Computed values

## amorphous phase of InGaZnO4 (270 K/ps quench), Zn atom (bonded to 6 O at 2.03 to 2.37 Å), defect-free, quenched sample 4
r2SCAN meta-GGA results
remark: such values missed their lab check; a learned potential made the glass
zinc-67 quadrupolar coupling C_Q: 11.6 MHz
electric field gradient asymmetry parameter: 0.70